Calculated properties

We ran DFT-HSE06 on Ge-site Al (site 1 of 2) in GeTi2 (P31m, No. 157) (on 1 of 9 sublattice sites) and found that its substitution energy is 1.77 eV.

We ran TM on Al-site vanadium (next to 6 Al and 6 Co) in Al5Co2 (P6_3/mmc, No. 194) (on 1 of 20 sublattice sites) (remark: doubtful: it includes the strain energy of another functional's geometry) and found that its substitution energy is 0.61 eV.

When N-site P (next to 2 Al, 1 Ga and 3 Sc) in AlGa3N6Sc2 (C2/m, No. 12) (on 1 of 18 sublattice sites) is calculated with N12 (remark: doubtful: it includes the strain energy of another functional's geometry), the substitution energy is 3.24 eV.

We ran DFT-PBEsol on Mg-site Au in MgP4Si2Zn (I-4, No. 82) (on 1 of 5 sublattice sites) and found that its substitution energy is 1.51 eV.

We ran DFT-PBEsol on Al-site Ga in AlBa (R-3m, No. 166) (on 1 of 14 sublattice sites) and found that its substitution energy is -0.49 eV.

We ran HSE06+D3(BJ) on Ta-site Bi in S8TaZr3 (R-3m, No. 166) (on 1 of 4 sublattice sites) and found that its substitution energy is 2.18 eV.

When Ge-site Sb in AgGe2PdSr (I-4m2, No. 119) (on 1 of 10 sublattice sites) is calculated with r²SCAN+D3(BJ), the substitution energy is -0.34 eV.

When Ge-site Cu in ilmenite-type zinc metagermanate (R-3, No. 148) (on 1 of 8 sublattice sites) is calculated with GAM, the substitution energy is 5.47 eV.

We ran SevenNet-l3i5 (machine-learned potential) on As-site P in ordered InAs0.5Sb0.5 (I-42d, No. 122) (on 1 of 8 sublattice sites) and found that its substitution energy is -0.03 eV.

We ran r²SCAN+D3(BJ) on In-site Sn in InMg2Pd9 (P4/mmm, No. 123) (on 1 of 4 sublattice sites) (remark: doubtful: it includes the strain energy of another functional's geometry) and found that its substitution energy is -0.13 eV.

We ran DFT-HSE06 on Al-site Hg (site 2 of 2) in D022 niobium trialuminide (on 1 of 27 sublattice sites) and found that its substitution energy is 1.35 eV.

We ran DFT-PBEsol on Cu-site Li (site 3 of 3) in AlCu4Ge3Sr2 (C222, No. 21) (on 1 of 12 sublattice sites) and found that its substitution energy is 0.29 eV.